At the DFT-r2SCAN level, B20 CoSi (P213) (remark: not checked against measurements) shows a closed hole pocket share of the Fermi surface area of 56 % and a Se,closed/SFS (area ratio, closed electron pockets to total Fermi surface) of 44 %.

At the r2SCAN+rVV10 level, a top Hf atom (originally bonded to 5 F and 1 O) carrying 3 Br (the surface has 3 F fewer) on amorphous HfO2 with 6.7 F/nm² (1.19 nm² cell) (remark: a state may be metastable; one patch of a glass that a learned potential made; the surface is metastable, as it has a lower form) shows a Bader atomic charge of Hf of 2.63 e, a net Bader charge of all ligands of -1.88 e, an outward displacement of the Hf atom of 0.26 Å, a shortest Hf–surface bond length of 1.99 Å and a number of surface bonds retained by the Hf atom of 4.

At the DFT-HSE06 level, V_O + 1H defect complex in a-InGaZnO4 (3 K/ps quench) (mean over 3 sites with 1 In + 1 Ga + 1 Zn around the site, Fermi level at the conduction band minimum, against ½O2 and ½H2) (remark: a learned potential made the glass; not checked against measurements; some of its traps are shallow in r2SCAN, and may ionise in a larger cell) shows a formation energy at charge -1 of 4.51 eV.

According to RPBE//r2SCAN+rVV10, the reaction Cl* + H* → HCl(g) (recombinative desorption; both atoms leave one Si atom) with both atoms from the first of two neighbouring top atoms that aren't dimerised (SiH-Cl and SiH-H) on otherwise H-covered Si(001)-2×1, strained by −3.0% in its plane (2.22 nm² cell) (remark: r2SCAN+rVV10 missed its lab check on barriers) has an activation energy of 2.21 eV and a reverse activation barrier measured from the adsorbed final state of 0.55 eV.

At the CCSD(T)//ωB97X-D3(BJ) level, the gas-phase dissociation BMe2(AsH3) → BMe2 + AsH3 (remark: not checked against measurements; the neutral has a lower form) shows a BDE(0 K) of 0.46 eV.

At the DFT-r2SCAN level, an In atom (bonded to 4 O at 2.01 to 2.10 Å) in a-In–Ga–Zn–O with cation ratio In:Ga:Zn = 10:1:1 (defect-free, quenched sample 4) (remark: such values missed their lab check, which had only other elements; a learned potential made the glass) shows a ¹¹⁵In NQCC (C_Q) of 333 MHz and an electric field gradient asymmetry parameter of 0.31.

According to r2SCAN+rVV10, Hf(NO3)4 adsorbed on a full inhibitor layer of (dimethylamino)trimethylsilane (bound by SiMe3(NMe2) + H* → SiC3H9* + C2H7N; 2.8 per nm²), less one molecule per cell, on a-SiO2 (4.1 OH/nm²) (1.45 nm² cell) (remark: one patch of a glass that a learned potential made; the slab has a lower form) has a shortest distance from the molecule's O to the surface's H of 2.12 Å, a shortest distance from the molecule's Hf to the surface's O of 2.32 Å, a vertical distance of the precursor's Hf above the undisturbed layer's highest heavy atom of 0.3 Å and a net molecular charge in the adsorbed state (Bader partitioning) of -0.12 e.

According to r2SCAN-D4//PBE0-D3(BJ), the gas-phase reaction SiH2Me2 + HF → SiH2MeF + CH4 (remark: not checked against measurements; the barrier from the reactants' complex may be much higher) has a ΔH^‡ at 298 K for one step, referenced to isolated reactants of 124.1 kJ/mol.

At the DFT-r2SCAN level, the point defect Ta_i in 4H-SiC (net spin 0 μB at charge +1 and 1 μB at charge 0) (remark: a lower electronic state was found; such energies were too low in their lab check) shows an Eem^vert (e⁻ capture, initial q = +1) of 0.21 eV, an E_abs for electron photoemission to the conduction band from q = 0 (vertical) of 1.21 eV, an Eem^vert (h⁺ capture, initial q = 0) of 1.40 eV and a vertical photoionisation energy for hole release from charge state +1 of 2.39 eV.

According to rev-vdW-DF2, adsorbed Hf(HBr)(NH2)Br on Hf/N-terminated HfN(100) (remark: the program warned about an electronic state) has a Bader charge on the adsorbate (net) of -0.37 e, a ΔΦ upon adsorption (1 adsorbate per 1.03 nm²) of 0.45 eV and a largest harmonic frequency of the adsorbed species of 3411 cm^-1.

According to B2GP-PLYP-D3(BJ)//ωB97X-D3(BJ), the gas-phase dissociative ionization e⁻ + GeHF → GeH + F⁺ + 2 e⁻ (remark: not checked against measurements) has a minimum energy thermochemically required for the reaction at 0 K of 22.64 eV.

According to r2SCAN+rVV10, the reaction In-O + H2O → In-OH + H-O of one molecule with one In-O bond in amorphous In2O3 (at one 2.23 Å bond picked as typical, with the attacked In bonded to 6 O, and the leaving O to 4 In at angles of 101°, 103° and 114° to the bond) (remark: not checked against measurements; a learned potential made the glass; other bonds change too; the search is unsure in glasses with a metal; includes a lasting rearrangement of the glass) has an energy of the unreacted molecule adjacent to the bond vs. the isolated molecule and guest-free glass of -0.07 eV.

According to harmonic transition-state theory on optB88-vdW//rev-vdW-DF2, *SiCl3N(CH3)2 → *N(CH3)2 + *SiCl3 on the Si-terminated (112) facet of tetragonal-phase MoSi2 (remark: the same calculation in rev-vdW-DF2 missed its lab check on barriers; a lower path, on which other bonds change too, may exist; only an estimate, as no saddle converged) has a log10(kf/s⁻¹) at 200 °C of 2.9, a log10(kf/s⁻¹) at 300 °C of 4.8, a log10(kf/s⁻¹) at 400 °C of 6.1, a log10 of the backward rate constant in site⁻¹ s⁻¹ at 300 °C and unit coverages of -4.6 and a common logarithm of the reaction probability per molecule striking the surface from the gas at 300 °C of -5.1.

At the RPBE on rescaled rev-vdW-DF2 geometries level, C-substituted C54-TiSi2(131) (one Ti site, 0.6 Å below the Si/Ti-terminated surface) (axes a < b < c, C relaxes off the site) (remark: the same calculation in rev-vdW-DF2 missed its lab check on pure metals; metastable, as a structure with a displaced host atom lies lower) shows a ΔEf(C_Ti) vs. CH4(g) − 2 H2(g) and solid Ti of 5.09 eV and a ΔE_seg (this site minus the equivalent site at 4.6 Å depth) of -1.38 eV.

According to r2SCAN+rVV10, HF-modified wurtzite ZnO(10-10) (0.7 molecules/nm² adsorbed on the clean surface) (1.34 nm² cell) has a mean Bader charge per added hydrogen atom bonded to 1 O of 0.59 e and a mean H-O bond distance for added H coordinated to 1 O of 0.966 Å.

At the a mean-field microkinetic model on r2SCAN+rVV10//rev-vdW-DF2 (worse than guessing on published processes) level, thermal ALD of Rh on Rh(111) from Rh(cod)Cp, then CH3OH (doses: 10 Pa for 2 s then 100 Pa for 10 s, with 5 s purges, cod: 1,5-cyclooctadiene) (remark: this model missed its lab check; the model has no sink for the precursor's carbon, so any that stays limits growth; the slab's lower magnetic state isn't used; no growth of Rh, with solid C favoured; that may be false, as this functional puts deposition too far uphill) shows a net Rh deposition per ALD cycle at 100 °C of 0.00 atoms/nm², a net Rh deposition per ALD cycle at 200 °C of 0.00 atoms/nm², a net Rh deposition per ALD cycle at 300 °C of 0.00 atoms/nm² and a net Rh deposition per ALD cycle at 400 °C of 0.00 atoms/nm².

At the harmonic transition-state theory on optB88-vdW//rev-vdW-DF2 level, the reaction MoO(acac)2(OH)* + H* → MoO(acac)2* + H2O* on Mo(110) (acac: acetylacetonate) (remark: the same calculation in rev-vdW-DF2 missed its lab check on barriers; only an estimate, as no saddle converged) shows a log10(kf/s⁻¹) at 200 °C, per site at unit coverages of -0.1, a log10(kf/s⁻¹) at 300 °C, per site at unit coverages of 2.3, a log10(kf/s⁻¹) at 400 °C, per site at unit coverages of 4.0 and a log10 of the backward rate constant in site⁻¹ s⁻¹ at 300 °C and unit coverages of 8.2.

According to r2SCAN + a Boltzmann size-effect model, half-Heusler MgPtSb (F-43m) ((001) top surface, current along [110], single crystal with fully diffuse surfaces) (remark: not checked against measurements; its bulk resistivity comes from a calculation that missed its lab check) has a resistivity at 295 K for a film thickness of 5 nm of 23.2 uOhm cm, a resistivity at 295 K for a film thickness of 10 nm of 17.6 uOhm cm and a resistivity at 295 K for a film thickness of 20 nm of 14.5 uOhm cm.

According to RPBE on rescaled r2SCAN geometries, a free-standing 1.07 nm thick (111) film of NiAl (Pm-3m) (13 atomic layers, both faces Al-terminated, with 7.1 N atoms/nm² adsorbed in an ordered layer on the top face, 300 K, current along [1-21]) (remark: not checked against measurements) has a conductance per unit width in the ballistic limit (Fermi energy shifted by -0.2 eV) of 9.17 G₀/nm, a conductance per unit width in the ballistic limit (Fermi energy shifted by -0.1 eV) of 9.91 G₀/nm, a conductance per unit width in the ballistic limit (Fermi energy shifted by +0.1 eV) of 8.31 G₀/nm and a conductance per unit width in the ballistic limit (Fermi energy shifted by +0.2 eV) of 7.65 G₀/nm.

According to a collision-limit estimate on r2SCAN-D4//PBE0-D3(BJ), the gas-phase reaction Hf(NMe2)3(OEt) → Hf(NMe2)3 + OEt (remark: not checked against measurements) has a maximum possible log10 k∞ at 200 °C, k∞ in s⁻¹ of -33.8, a maximum possible log10 k∞ at 300 °C, k∞ in s⁻¹ of -24.5 and a maximum possible log10 k∞ at 400 °C, k∞ in s⁻¹ of -18.0.

According to optB88-vdW//rev-vdW-DF2, the reaction CH3C(CH2)CH3* → CH3C(CH2)CH2* + H* on Al-terminated RuAl(100) precovered with 1.9 tmm per nm² (1.07 nm² cell, tmm: trimethylenemethane) (remark: the same calculation in rev-vdW-DF2 missed its lab check on clean surfaces' barriers; any barrier to entering the layer is left out) has a TS energy vs. gas-phase reactant of 0.14 eV.

According to transition-state theory on ωB97M-V//r2SCAN+rVV10, the reaction C4H12NSi* + H2O → C4H13NOSi + H* at a full inhibitor layer of bis(dimethylamino)dimethylsilane (bound by SiMe2(NMe2)2 + H* → SiC4H12N* + C2H7N; 3.1 per nm²) on a-Ta2O5 (4.7 OH/nm²) (1.27 nm² cell, gas at 10 Pa) (remark: r2SCAN+rVV10 missed its lab check on layers' densities and losses; a higher saddle may lie on the way; one patch of a glass that a learned potential made; the slab has a lower form; with estimated vibrations) has a log10 of the forward rate constant from the adsorbed state (s⁻¹) at 250 °C of -5.1.

According to ωB97M-V//r2SCAN+rVV10, the reaction Ti* + CF3COOH(g) → Ti(CF3COO)* + H* (on O) at a top Ti atom (originally bonded to 5 O) on clean rutile TiO2(110) surface (1.15 nm² cell) (remark: not checked against measurements; sensitive to the slab's thickness) has a reaction energy ΔE for taking up the ligand of -2.35 eV.

At the ωB97M-V//r2SCAN+rVV10 level, clean beta-phase Ga2O3(010) substrate after SiH3(NiPr2) adsorption (coverage 0.73 per nm², intact) (remark: not checked against measurements; partly dissociated, with a bond stretched by over 18%; the surface is metastable, as it has a lower form; at best metastable, as a reacted form is lower in r2SCAN+rVV10) shows a ΔE_ads (negative means binding) of -1.84 eV.